We ran WC on Pb₅CdS₆ in No. 164 (remark: doubtful: it includes the strain energy of another functional's geometry) and found that its ΔEf is -0.55 eV/atom.
We ran DFT-LDA on CsVSe3 in C2221 and found that its ΔEf is -0.99 eV/atom.
We ran PET-OMat-S (machine-learned potential) on VPt5 in Cmmm and found that its ΔEf is -0.36 eV/atom.
When Zn2SiO4 in P-3m1 is calculated with LAK (remark: doubtful: it includes the strain energy of another functional's geometry), the ΔEf is -2.22 eV/atom. In the lab, Zn2SiO4 (willemite, R-3) shows a formation enthalpy of -1645 kJ/mol (298 K).